First-principles data

## adsorbed Ir(acac)(CO)2 → adsorbed Ir(acac)(CO) + adsorbed CO on Ir(111) pre-covered by NH at 3.7 nm⁻², 1.61 nm² cell, acac: acetylacetonate
RPBE//rev-vdW-DF2 results
remark: the layer has a lower arrangement that the search missed; the search may have missed a lower arrangement of the layer
activation energy from the adsorbed reactant: 0.50 eV
transition-state energy relative to the gas-phase reactant: 0.09 eV
ETS(covered) − ETS(clean), both relative to the gas phase: 0.26 eV

## CaTiO3 (perovskite, 8 f.u.) with 1 La-for-Ca and 1 Na-for-Ca substitutions, min-energy config. found, stress = 0, SG Pm, axes apc ≤ bpc ≤ cpc
PBEsol on r²SCAN+rVV10 geometries results
remark: not checked against measurements
avg. Ca Born effective charge (BEC, aa component): 2.45 e
site-averaged b-axis Born effective charge of calcium: 2.49 e
average c-axis Born charge of calcium: 2.48 e
avg. Na Born effective charge (BEC, aa component): 1.12 e
site-averaged b-axis Born effective charge of sodium: 1.17 e
average c-axis Born charge of sodium: 1.05 e

## MoOF4 on CO/Mo(110) at a precoverage of 10.7 CO/nm², surface cell area 1.12 nm²
r²SCAN+rVV10//rev-vdW-DF2 results
remark: the same calculation in rev-vdW-DF2 missed its lab check on clean surfaces; a ligand has nearly left the adsorbed molecule
binding energy to the surface (negative if bound): -1.41 eV

## AlN, Ca–vacancy defect pair (Ca_Al–V_N), total magnetic moment 0 μB for q = 0 and 1 μB for q = -1
DD-r²SCAN results
remark: such barriers missed their lab check, and real ones can be far lower
Marcus electron-capture barrier, q = 0: 0.14 eV

## tetragonal (P42/nmc) Hf0.5Zr0.5O2 with N on 3.12% of the anion sites and compensating vacancies on 1.56% of the O sites, clamped to the polar phase's (001) plane at -2% biaxial strain, in its own lowest orientation, one quasi-random Hf16Zr16O61N2 cell
r²SCAN+rVV10 results
V/N_cation: 32.57 Å³
in-plane film stress, averaged over the two in-plane directions (tensile > 0): -8.1 GPa

## an O vacancy with added 2 F near the interface of amorphous Al2O3 on amorphous InGaZnO4, 0.7 Å into the amorphous InGaZnO4 from interface 2
HSE06 results
remark: one site in one model; a metastable level; involves a charge at which the stack's own anions bond to each other; this method missed its lab check
thermodynamic transition level ε(+2/+1) relative to the valence band maximum of amorphous InGaZnO4: 1.41 eV

## Ge(111) with a single hydrogen atom chemisorbed on each first-layer germanium atom, etch step (*Ge)GeBr3 + H2O(g) → *GeH + GeBr3(OH)(g) (H2O breaking the last Ge-Ge back bond), 1.25 nm² surface cell
HSE06-D3(BJ)//r²SCAN+rVV10 results
remark: not checked against measurements
energy of adsorption before reaction (negative = favourable): -0.24 eV
ΔE (separated reactants → separated products): 1.16 eV
reaction energy ΔEr (free reactants to adsorbed products, desorption excluded): 0.65 eV
E_des of the gaseous product: 0.51 eV

## zinc-blende ZnS(110), with one H2S for each top Zn, a third of them split into SH and H, band of the S-H stretch of hydrogen-bonded SH2 bonded to Zn (the lower in wavenumber of 2 such; one mode per cell) at the reacting site after the step S-H* + MoO2Cl2 → S-MoO2Cl* + HCl, 1.2 nm² cell
rev-vdW-DF2 results
remark: the product may have lower forms
mean bond length ⟨r⟩ of the stretching bonds: 1.389 Å